## La10Ga3Bi3 (space group P-62m)
r2SCAN meta-GGA results
electric field gradient Vzz at Ga: -4.98 ×10²¹ V/m²
asymmetry parameter η of the Ga EFG tensor: 0.75
absolute value of the nuclear quadrupole coupling constant of gallium: 20.6 MHz
highest Ga NQR frequency: 11.2 MHz
electric field gradient Vzz at Bi: 22.7 ×10²¹ V/m²
asymmetry parameter η of the Bi EFG tensor: 0.44

## ScLiSi2O6 clinopyroxene (space group P21/c)
r2SCAN meta-GGA results
electron effective mass: 4.90 m0

## PtKCl6 (space group C2/c)
r2SCAN+rVV10 results
partial DOS of Pt 5d states at EF per eV and Pt atom: 0.77
partial DOS of Cl 3p states at EF per eV and Cl atom: 0.59

## Sc2Y (space group Cmcm)
r2SCAN meta-GGA results
ε1 at 633 nm: -0.88
imaginary relative permittivity (2nk) at 633 nm: 20

## PbAg3Na4F12 (space group Im-3)
r2SCAN meta-GGA results
Ag magnetic moment: 0.56 μ_B
F magnetic moment: 0.11 μ_B

## PdSc2B6 (space group Pbam)
r2SCAN meta-GGA results
C11: 487 GPa
C12: 107 GPa
C13: 84.1 GPa
C22: 458 GPa
C23: 87.4 GPa
C33: 352 GPa

## TmRh3B2 (space group P6/mmm)
r2SCAN meta-GGA results
hyperbolic spectral bandwidth Δ(ħω): 0.00 eV
mean interband ε″ (800–2500 nm): 32

## CuLiNa2O2 (space group P42/mnm)
r2SCAN meta-GGA results
electron effective mass for density of states calculations: 2.7 m0
300 K effective density of conduction-band states NC: 1.1e+20 per cm³
splitting between the lowest and second-lowest conduction bands: 0.90 eV
effective hole mass: 5.3 m0
density of states effective mass of holes: 23 m0
NV (300 K): 2.7e+21 per cm³

## TaCuSe3 (space group Pnma)
r2SCAN meta-GGA results
average Bader charge of Cu: 0.37 e
average Bader charge of Ta: 1.85 e
average Bader charge of Se: -0.74 e

## BiY4Te2Se (space group P2/m)
r2SCAN+rVV10 results
C44: 57.2 GPa
C55: 55.6 GPa
C66: 38.7 GPa
C15: -22.4 GPa
C25: 24.7 GPa
C35: 0.9 GPa

## YS2 (space group P21/c)
r2SCAN meta-GGA results
m*h,∥c: 0.17 m0
hole effective mass along [010]: 0.37 m0
a-axis hole mass mh,a: 17 m0

## Ni4La2GeAs3 (space group P-4m2)
r2SCAN meta-GGA results
unscreened free-carrier plasma energy ħω_p: 3.71 eV
lowest principal unscreened plasma frequency: 2.79 eV
lowest-energy plasmon: 15.79 eV
total solar absorptance of an opaque surface: 48 %
luminous transmittance T_lum for a 10 nm thin film: 32 %
hyperbolic spectral bandwidth Δ(ħω): 0.00 eV

## MoCaO3 (space group P21/c)
r2SCAN+U results
C46: 1.5 GPa

## ZnPd6Ca2B (space group R-3m)
r2SCAN meta-GGA results
C11: 170 GPa
C12: 69.2 GPa
C13: 86.3 GPa
C33: 137 GPa
C44: 43.6 GPa
C14: -17.5 GPa

## AuBa2P (space group R-3m)
r2SCAN+rVV10 results
ab-plane effective electron mass: 0.37 m0
electron effective mass along the c axis: 0.31 m0

## AuTi2ZrC (space group P4/mmm)
r2SCAN meta-GGA results
occupation n_4d per Zr atom: 3.1
zirconium 4d band centre (filled states only, Fermi level at zero): -2.63 eV
occupation n_3d per Ti atom: 2.8
titanium 3d band centre (filled states only, Fermi level at zero): -2.02 eV
occupation n_5d per Au atom: 9.5
gold 5d band centre (filled states only, Fermi level at zero): -4.96 eV